Calculated properties

revPBE run on NbW₃O₈ [C222] finished: formation energy = -1.80 eV per atom
PET-OMat-S (machine-learned potential) run on FeCo₈Se₄S₄ [I4/mmm] finished: formation energy = -0.32 eV per atom
LDA run on InAl₂P₂As [P3m1] finished: formation energy = -0.41 eV per atom
vdW-DF-cx run on beta-quartz germanium oxide [P6₂22] finished: formation energy = -1.56 eV per atom [expt.: GeO2 (phase not stated): formation enthalpy -538 kJ/mol (298 K)]
PET-MAD-S 1.6 (machine-learned potential) run on alpha-moly disilicide [I4/mmm] finished: formation energy = -0.47 eV per atom [expt.: formation enthalpy -131.9 kJ/mol (298 K)]
PET-OMat-S (machine-learned potential) run on SnGeTe2 [Cm] finished: formation energy = -0.19 eV per atom
SevenNet-l3i5 (machine-learned potential) run on Si₄Ge₃C [P3m1] finished: formation energy = 0.26 eV per atom
PBE+D3(BJ) run on Mg₁₀InAs [Amm2] (remark: doubtful: it includes the strain energy of another functional's geometry) finished: formation energy = -0.06 eV per atom
TPSS run on GeSi2N4 [P21/m] (remark: doubtful: it includes the strain energy of another functional's geometry) finished: formation energy = -0.76 eV per atom
PBE run on Si₃Ge₂Sn [Cm] finished: formation energy = 0.10 eV per atom
MACE-MPA-0 (machine-learned potential) run on Mg₂GeSiN₄ [P2₁] finished: formation energy = -0.94 eV per atom
revPBE run on thortveitite-type indium digermanate [C2/m] (remark: doubtful: it includes the strain energy of another functional's geometry) finished: formation energy = -1.44 eV per atom
PBEsol run on NbPdSi [Pnma] finished: formation energy = -0.77 eV per atom
r2SCAN run on zinc-blende GaAs [F-43m] (remark: doubtful: it includes the strain energy of another functional's geometry) finished: formation energy = -0.45 eV per atom [expt.: formation enthalpy -71 kJ/mol (298 K)]
WC run on GaAlN₂ [R3m] (remark: doubtful: it includes the strain energy of another functional's geometry) finished: formation energy = -0.96 eV per atom
r2SCAN run on Pb₅S₃SeTe [R3m] (remark: doubtful: it includes the strain energy of another functional's geometry) finished: formation energy = -0.63 eV per atom
PET-OMAD-S (machine-learned potential) run on TaNbMoWAs8 [Cm] finished: formation energy = -0.39 eV per atom
r2SCAN run on BaCu₂Bi₂O₈ [R-3] (remark: doubtful: it includes the strain energy of another functional's geometry) finished: formation energy = -1.03 eV per atom
r2SCAN+D3(BJ) run on tetragonal bismuthyl bromide [P4/nmm] finished: formation energy = -1.37 eV per atom [expt.: formation enthalpy -297 kJ/mol]
PBEsol run on NbVO5 [Cm] finished: formation energy = -2.49 eV per atom
PBEsol run on Hf₂Ta₃CN₄ [Cm] finished: formation energy = -1.34 eV per atom
PBE run on PdNiB [Pmn2₁] finished: formation energy = -0.15 eV per atom
PBE run on AuIn4 [Ccce] finished: formation energy = -0.12 eV per atom
PBE run on Pt₄BiSb₇ [R3] finished: formation energy = -0.43 eV per atom
PBEsol run on HfNbZrTiO₈ [Pm] finished: formation energy = -3.18 eV per atom
PET-OMAD-S+D3(BJ) (machine-learned potential) run on Bi₂Sb₂TeSe₅ [Pm] finished: formation energy = -0.30 eV per atom
optB88-vdW run on HfSeTe [P3m1] (remark: doubtful: it includes the strain energy of another functional's geometry) finished: formation energy = -1.10 eV per atom
MACE-MPA-0+D3(BJ) (machine-learned potential) run on BiSb₃Te₆ [Pm] finished: formation energy = -0.17 eV per atom
r2SCAN run on Li₂MgMn₃O₈ [R-3m] (remark: doubtful: it includes the strain energy of another functional's geometry) finished: formation energy = -2.29 eV per atom
PBE run on ZnCdBi4O12 [Pm] finished: formation energy = -0.80 eV per atom
r2SCAN+rVV10 run on Ge2SSe [P21/m], sheet, 1 layer (remark: doubtful: it includes the strain energy of another functional's geometry) finished: formation energy = -0.13 eV per atom
SevenNet-l3i5 (machine-learned potential) run on LaScTa₂O₈ [C222] finished: formation energy = -3.15 eV per atom